First-principles data

PBEsol molecular dynamics predicts that one impact of a neutral 30 eV Ar atom on (0001) face of graphite (incident along the normal, aimed at a point 0.1 Å from the middle of the widest gap between the top atoms, on a line that passes 1.32 Å from C at the top and 1.36 Å from C at the top, slab at 0 K) (remark: not checked against measurements; one trajectory, not a mean) has a maximum depth d_max of Ar below the topmost host atom (negative above it) of -0.71 Å and a greatest recoil energy of any of the slab's atoms of 2.52 eV.
r²SCAN molecular dynamics predicts that one impact of a neutral 25 eV Ar atom on Cl-passivated 2×1 Si(100) surface with each dimer atom capped by a single Cl (incident along the normal, aimed at a point 0.1 Å from the highest Si atom, on a line that passes 0.75 Å from Cl 1.9 Å above the top and 0.10 Å from Si at the top, slab at 0 K) (remark: one trajectory, not a mean) has a maximum depth d_max of Ar below the topmost host atom (negative above it) of -1.89 Å, a distance of closest approach between the projectile and any Cl atom of 1.69 Å, a distance of closest approach between the projectile and any Si atom of 2.54 Å, a highest recoil energy among the slab's silicon atoms of 1.90 eV and a highest recoil energy among the slab's chlorine atoms of 14.95 eV.